First-principles data

Within HSE06 hybrid DFT, Si on As's site in alpha-As2Te3 (space group C2/m) (on the 4i site with 6 Te neighbours at a mean 2.87 Å, with the pure elements as reservoirs) (remark: not checked against measurements) is found to have a midgap formation energy of 0.26 eV, a preferred defect charge q with the electron chemical potential at mid-gap of 1 e, a formation energy in the +1 charge state with the Fermi level at the valence band maximum of -0.12 eV, a formation energy in the 0 charge state with the Fermi level at the valence band maximum of 0.31 eV and a formation energy in the -1 charge state with the Fermi level at the valence band maximum of 0.79 eV. Within rev-vdW-DF2 with HSE06 band edges, an interstitial Cl atom (Clᵢ) in CuAu-ordered AlAs₂Ga (ordered structure, atoms exchanged with the bulk elements) (remark: a lower state may be missing; not checked against measurements) is found to have a midgap formation energy of 1.44 eV and a preferred defect charge q with the electron chemical potential at mid-gap of 1 e. Within HSE06 hybrid DFT, a Ru atom occupying a Ti lattice site (Ru_Ti) in PZT 50/50 (space group R3m) (chemical potentials referenced to the elemental phases) (remark: a hybrid suits this metal reservoir poorly; not checked against measurements) is found to have a midgap formation energy of 6.83 eV, a preferred defect charge q with the electron chemical potential at mid-gap of 0.00 e, a formation energy in the +3 charge state with the Fermi level at the valence band maximum of 5.19 eV, a formation energy in the +2 charge state with the Fermi level at the valence band maximum of 5.20 eV, a formation energy in the +1 charge state with the Fermi level at the valence band maximum of 5.33 eV and a formation energy in the 0 charge state with the Fermi level at the valence band maximum of 6.83 eV. An interstitial K atom (Kᵢ) in GeSi₃ (space group P4̄m2) (ordered structure, atoms exchanged with the bulk elements) was studied in rev-vdW-DF2 with HSE06 band edges (remark: a lower state may be missing; not checked against measurements), where its midgap formation energy equals 3.55 eV and its preferred defect charge q with the electron chemical potential at mid-gap equals 1 e. An interstitial F atom (Fᵢ) in indium arsenide (chemical potentials referenced to the elemental phases) was studied in r²SCAN+rVV10 with HSE06 band edges (remark: a lower state may be missing; not checked against measurements), where its midgap formation energy equals -2.51 eV and its preferred defect charge q with the electron chemical potential at mid-gap equals -1 e. Within r²SCAN with HSE06 band edges, a Pb atom occupying a Sr lattice site (Pb_Sr) in cubic perovskite strontium titanate (chemical potentials referenced to the elemental phases) (remark: not checked against measurements) is found to have a midgap formation energy of 4.66 eV and a preferred defect charge q with the electron chemical potential at mid-gap of 0.00 e. Within r²SCAN with HSE06 band edges, Mg on Si's site in alpha-Si3N4 (space group P31c) (on the 6c site with 4 N neighbours at a mean 1.73 Å, with the pure elements as reservoirs) (remark: not checked against measurements) is found to have a midgap formation energy of 1.77 eV and a preferred defect charge q with the electron chemical potential at mid-gap of -2 e. A Sn atom occupying a C lattice site (Sn_C) in 4H-silicon carbide (Wyckoff site 2b, CN = 4 (Si), d_avg = 1.88 Å, elemental reservoirs) was studied in r²SCAN with HSE06 band edges (remark: not converged with the cell's size; not checked against measurements), where its midgap formation energy equals 8.50 eV and its preferred defect charge q with the electron chemical potential at mid-gap equals 0.00 e. A Sb atom occupying an Al lattice site (Sb_Al) in Al₇BN₈ (space group Cm) (at the 4b lattice site of an ordered alloy, with 4 nitrogen neighbours averaging 1.90 Å from the site, atoms exchanged with the pure elemental phases) was studied in r²SCAN with HSE06 band edges (remark: not checked against measurements), where its midgap formation energy equals 5.99 eV and its preferred defect charge q with the electron chemical potential at mid-gap equals 2 e. Within rev-vdW-DF2 with HSE06 band edges, an interstitial Ru atom (Ruᵢ) in 2H-molybdenum disulfide (chemical potentials referenced to the elemental phases) (remark: a lower state may be missing; not checked against measurements) is found to have a midgap formation energy of 2.84 eV and a preferred defect charge q with the electron chemical potential at mid-gap of 0.00 e. Within r²SCAN+rVV10 with HSE06 band edges, Zn on Hf's site in 1T-HfS2 (space group P-3m1) (with the pure elements as reservoirs) (remark: not checked against measurements) is found to have a midgap formation energy of 5.05 eV and a preferred defect charge q with the electron chemical potential at mid-gap of -2 e. Within r²SCAN+rVV10 with HSE06 band edges, an interstitial Cr atom (Crᵢ) in orthorhombic germanium selenide (chemical potentials referenced to the elemental phases) (remark: a lower state may be missing; not checked against measurements) is found to have a midgap formation energy of 1.10 eV and a preferred defect charge q with the electron chemical potential at mid-gap of 1 e. An interstitial Mg atom (Mgᵢ) in cadmoselite (cadmium selenide) (chemical potentials referenced to the elemental phases) was studied in r²SCAN+rVV10 with HSE06 band edges (remark: a lower state may be missing; not checked against measurements), where its midgap formation energy equals -1.00 eV and its preferred defect charge q with the electron chemical potential at mid-gap equals 2 e. A N atom occupying an O lattice site (N_O) in ferroelectric orthorhombic zirconia (Wyckoff 4a site with 3 Zr + 1 O neighbours, mean distance 2.23 Å, chemical potentials set to the elemental phases) was studied in rev-vdW-DF2 with HSE06 band edges (remark: not checked against measurements), where its midgap formation energy equals 4.55 eV and its preferred defect charge q with the electron chemical potential at mid-gap equals -1 e. Within rev-vdW-DF2 with HSE06 band edges, Sn on Ca's site in CaF2 (space group Fm-3m) (with the pure elements as reservoirs) (remark: not checked against measurements) is found to have a midgap formation energy of 5.56 eV and a preferred defect charge q with the electron chemical potential at mid-gap of 0.00 e. Within HSE06 hybrid DFT, a H atom occupying a N lattice site (H_N) in indium aluminum nitride (InAl₇N₈) (space group Cm) (ordered alloy, site 4b, coordination 3 Al + 1 In, mean host bond length 1.92 Å, pure-element chemical potentials) (remark: not checked against measurements) is found to have a midgap formation energy of 3.80 eV, a preferred defect charge q with the electron chemical potential at mid-gap of 2 e, a formation energy in the +2 charge state with the Fermi level at the valence band maximum of -0.75 eV and a formation energy in the 0 charge state with the Fermi level at the valence band maximum of 4.21 eV.